{"compound": "V2KI6", "space_group": "P-31m", "method": "r2SCAN meta-GGA", "bulk modulus [GPa]": 14}
{"compound": "InAgSiTe4", "space_group": "I-4", "method": "r2SCAN+rVV10", "bulk modulus [GPa]": 29}
{"compound": "Ga3Mn", "space_group": "P4_2/mnm", "method": "r2SCAN meta-GGA", "bulk modulus [GPa]": 81}
{"compound": "Al4W2Sc", "space_group": "I4/mmm", "method": "GGA-PBEsol", "bulk modulus [GPa]": 154}
{"compound": "ZnSr3O", "space_group": "Pm-3m", "method": "r2SCAN meta-GGA", "bulk modulus [GPa]": 37}
{"compound": "HgIn4Te3", "space_group": "I4/mcm", "method": "r2SCAN+rVV10", "bulk modulus [GPa]": 36}
{"compound": "LaTe", "space_group": "P6_3/mmc", "experimental value": "LaTe (Fm-3m): bulk modulus 60.6 GPa", "method": "r2SCAN+rVV10", "bulk modulus [GPa]": 57}
{"compound": "TlTaTi2", "space_group": "P4/mmm", "method": "r2SCAN meta-GGA", "bulk modulus [GPa]": 119}
{"compound": "InBi4Se7", "space_group": "P-3m1", "method": "r2SCAN+rVV10", "bulk modulus [GPa]": 33}
{"compound": "ordered Sn0.75Ge0.25Te", "space_group": "R3m", "method": "r2SCAN+rVV10", "bulk modulus [GPa]": 37}
{"compound": "gamma-CuBr", "space_group": "F-43m", "experimental value": "bulk modulus 38.7 GPa", "method": "r2SCAN meta-GGA", "bulk modulus [GPa]": 50}
{"compound": "ZnHPO4·H2O", "space_group": "P-1", "method": "r2SCAN+rVV10", "bulk modulus [GPa]": 57}